PBEsol run on Fe3Pt, thin (111)-oriented layer, ca. 11 Å thick, outermost iron exchanged for ruthenium finished: magnetization M = 1.1 μB per atom
PBE run on Al3V3N8 (space group P-6, no. 174), neutral Al-on-vanadium antisite defect, periodic cell with 28 atoms (remark: doubtful: a reported test of magnetic order or of stability may not show what is said of it) finished: DOS within ~0.4 eV of EF = 0.017 states/eV per atom